| formula | case | method | remark | result |
|---|---|---|---|---|
| cyclo[CH(CH<sub>2</sub>CH<sub>3</sub>)CH<sub>2</sub>CH<sub>2</sub>CH<sub>2</sub>CH<sub>2</sub>]* → cyclo[C(CH<sub>2</sub>CH<sub>3</sub>)CH<sub>2</sub>CH<sub>2</sub>CH<sub>2</sub>CH<sub>2</sub>]* + H* on Al/Ni-terminated NiAl(110) | - | rev-vdW-DF2 | this method missed its lab check; the barrier may be too low, as DFT didn't follow the whole path | E<sub>TS</sub> − E<sub>IS</sub>, with the adsorbed reactant as initial state 1.51 eV; transition-state level on the energy profile, with the gas-phase reactant as zero 0.96 eV |
| Si<sub>0.5</sub>Ge<sub>0.5</sub>(100)-(2×1), with one H on each dimer atom, after adsorbing 0.8 HF per nm² | removal of one surface atom as GeH2(g), 1.23 nm² cell | RPBE//r²SCAN+rVV10 | not checked against measurements; a rebuilt layer, which a real surface needn't reach; an upper bound; one random arrangement of the alloy | E<sub>rem</sub>, lowest value among the sites found, any ligands sourced from the surface 2.87 eV |
| reaction C2H6* → 2 CH3* on Si-terminated C54-TiSi2(111) | - | RPBE//rev-vdW-DF2 | not checked against measurements | ΔE of reaction with adsorbates at infinite separation 0.37 eV |
| V_O defect in the interface region of SiO<sub>2</sub> on Si(110) | 3.5 Å into the amorphous SiO2 from interface 1, at a site bonded to 2 Si | HSE06 | one site in one model; one charge is only metastable; this method missed its lab check; includes rebonding | mass-weighted displacement ΔQ between charge states +1 and 0 11.3 amu^½ Å |
| amorphous gallium-zinc oxide (1:5 Ga:Zn) | Zn atom (bonded to 4 O and 1 H; to 4 O without the defect; 1.96 Å from the defect) at interstitial H (charge -1; as H on metal; nearest metals Ga at 1.6 Å, Zn at 2.0 Å, Zn at 2.8 Å, Zn at 2.9 Å and Zn at 3.1 Å) | r2SCAN | not checked against measurements; a learned potential made the glass; usually not the lowest form at this charge; includes a lasting rearrangement of the glass; without the cell's charged background, about 0.2 eV higher per unit of positive charge; with the core hole its sign may differ | initial-state Zn 1s core-level shift (CLS) from the mean Zn binding energy in the defect-free film 0.01 eV; initial-state zinc 1s core-electron binding energy minus that of the same atom without the defect 0.43 eV |
| P21/c monoclinic phase of ZrO<sub>2</sub> with Al dopants on 3.12% of cation sites and Ta co-dopants on 3.12% | stress-free, one quasi-random Zr30AlTaO64 cell | r²SCAN+rVV10 | not checked against measurements | short lattice constant of the pseudocubic cell 5.115 Å; middle pseudocubic lattice parameter 5.199 Å; longest edge of the pseudocubic cell 5.296 Å |
| gas-phase reaction BH2Br → BHBr + H | - | a collision-limit estimate on PBE0-D3(BJ) | not checked against measurements | upper bound on log10(k∞/s⁻¹) at 200 °C -29.3; upper bound on log10(k∞/s⁻¹) at 300 °C -21.2; upper bound on log10(k∞/s⁻¹) at 400 °C -15.5 |
| CoCp(CO)2 adsorbed on Al/Co-terminated CoAl(110) | - | detailed balance with unit sticking on optB88-vdW//rev-vdW-DF2 | the same calculation in rev-vdW-DF2 missed its lab check on binding energies; the program warned about an electronic state | log10 of the desorption rate constant in s⁻¹ at 200 °C -11.1; log10 of the desorption rate constant in s⁻¹ at 300 °C -5.9; log10 of the desorption rate constant in s⁻¹ at 400 °C -2.4 |